Calculated properties

Q: What does r2SCAN give for rhombohedral HfN4Zr3 [R-3m] (remark: metallic, and in good metals electrons carry most of the heat)?
A: The electronic contribution to the thermal conductivity at 300 K (Wiedemann–Franz law) is 43 W/m-K, the B/G is 1.67, the longitudinal sound velocity is 7.38 km/s, the shear sound velocity is 4.26 km/s, the vm is 4.73 km/s, the θ_Debye is 616 K and the κph,min is 1.7 W/m-K.

Q: What does r2SCAN give for SrAgZnGa2 [I-4m2] (remark: metallic, and in good metals electrons carry most of the heat)?
A: The electronic thermal conductivity at 300 K from the Wiedemann–Franz law (PBEsol) is 37 W/m-K, the B/G is 2.20, the longitudinal sound velocity is 3.93 km/s, the shear sound velocity is 2.09 km/s, the vm is 2.34 km/s, the θ_Debye is 252 K and the κph,min is 0.59 W/m-K.

Q: What does r2SCAN give for tetragonal CuNiSi2Y [I-4m2] (remark: metallic, and in good metals electrons carry most of the heat)?
A: The electronic contribution to the thermal conductivity at 300 K (Wiedemann–Franz law) is 69 W/m-K, the B/G is 1.77, the longitudinal sound velocity is 6.40 km/s, the shear sound velocity is 3.64 km/s, the vm is 4.04 km/s, the θ_Debye is 487 K and the κph,min is 1.2 W/m-K.

Q: What does r2SCAN give for monoclinic Ho5S7 [C2/m] (remark: metallic, and in good metals electrons carry most of the heat)?
A: The electronic contribution to the thermal conductivity at 300 K (Wiedemann–Franz law) is 9.9 W/m-K, the B/G is 1.98, the longitudinal sound velocity is 4.71 km/s, the shear sound velocity is 2.59 km/s, the vm is 2.89 km/s, the θ_Debye is 305 K and the κph,min is 0.69 W/m-K.